DFT-PBE predicts that rhombohedral Sn2GeSi in R3m (+3.6% biaxial strain in (0001), no Poisson relaxation) has an average nearest-neighbor distance of 2.694 Å, a shortest Sn–neighbor distance in the first coordination shell of 2.663 Å and a distance from Sn to its farthest first-shell neighbor of 2.744 Å.
DFT-PBEsol predicts that TiTaMo in Imma (+5.4% shear strain between [100] and [001]) has an average nearest-neighbor distance of 2.683 Å, a shortest Ti–neighbor distance in the first coordination shell of 2.545 Å and a distance from Ti to its farthest first-shell neighbor of 2.660 Å.
DFT-PBEsol gives trigonal Sn2SiGe3 in P3m1 (+2% biaxial strain in (0001), no Poisson relaxation) an average nearest-neighbor distance of 2.549 Å, a shortest Sn–neighbor distance in the first coordination shell of 2.633 Å and a distance from Sn to its farthest first-shell neighbor of 2.671 Å.
DFT-PBEsol gives MgLa2O4 in I4/mmm (+0.75% shear strain between [110] and [001]) an average nearest-neighbor distance of 2.118 Å, a shortest La–neighbor distance in the first coordination shell of 2.304 Å and a distance from La to its farthest first-shell neighbor of 2.793 Å.
DFT (r2SCAN) gives monoclinic ZrPtNi2Si4 in Pm (sheared by +1.5% between the [010] and [001] axes) an average nearest-neighbor distance of 2.361 Å, a shortest Si–neighbor distance in the first coordination shell of 2.250 Å and a distance from Si to its farthest first-shell neighbor of 2.867 Å.
DFT-PBE predicts that L10 MnPd in P4/mmm (sheared by +3% between the [100] and [001] axes) has an average nearest-neighbor distance of 2.691 Å, a shortest Mn–neighbor distance in the first coordination shell of 2.691 Å and a distance from Mn to its farthest first-shell neighbor of 2.848 Å.
DFT-PBE gives CoZn2Te3 in Imm2 (on the lattice of MnZn2Te3) an average nearest-neighbor distance of 2.662 Å and a mean distance d_avg of the 4 nearest atoms from the Co site of 2.635 Å.
DFT-PBE predicts that V3Co2NiSi3 in P3m1 (+1.6% uniaxial strain along [1-100], other dimensions held) has an average nearest-neighbor distance of 2.344 Å, a shortest Ni–neighbor distance in the first coordination shell of 2.347 Å and a distance from Ni to its farthest first-shell neighbor of 2.584 Å.